According to MACE-MPA-0 (machine-learned potential), tetragonal V₈CN (P4/mmm, No. 123) has a bulk modulus of 205 GPa.
At the r²SCAN level, cubic ordered PbHf₀.₅Ti₀.₅O₃ (Fm-3m, No. 225) shows a mean atomic volume of 13 Å³ per atom.
According to GGA-PBE, tetragonal NiRu (P4/mmm, No. 123) has a mean atomic volume of 12 Å³ per atom.
According to GGA-PBEsol, cubic GeHfO₄ (F-43m, No. 216) has a me* of 0.76 m_e.
According to GGA-PBE, hexagonal ordered Mg₀.₅Cd₀.₅Se (P6₃mc, No. 186) (on the lattice of MgZnSe2) has a wavenumber of the lowest-lying optical phonon at the Brillouin zone centre (negative if imaginary) of 23.58 cm-1.
At the r²SCAN level, VSnS3Se (P3m1) (+2.4% shear strain between [11-20] and [1-100]) shows an electronic density of states near the Fermi level (within about 0.2 eV) of 0.219 states/eV per atom, a near-EF spin polarization of 83.92 % and a largest atomic spin magnetic moment of 1.350 μ_B.
At the GGA-PBEsol level, monoclinic SnC₂O₆ (C2, No. 5) (remark: doubtful) shows a Hill shear modulus of 25.10 GPa, a polycrystalline Young's modulus (Hill) of 69.42 GPa, a ν_VRH of 0.383, an isotropic aggregate VP of 5.438 km/s, a polycrystalline shear wave velocity of 2.370 km/s and a Debye characteristic temperature from elastic data of 371.6 K.
According to PET-OMat-S (machine-learned potential), tetragonal CsRe₂P₂ (I4/mmm, No. 139) (on the lattice of CsMn2P2) has a wavenumber of the lowest-lying optical phonon at the Brillouin zone centre (negative if imaginary) of 68.81 cm-1.